compound & space group & system & method & ΔEf [eV per atom] \\
\hline
KRbTiCl5 & Pmm2 & 2/2 SL & MACE-MPA-0 (machine-learned potential) & -1.9 \\